Simulation summary

GGA-PBEsol run on (10-10)-oriented ScInN2 surface [R-3m], film 5.6 angstroms in thickness finished: surface energy = 2.6 J/m²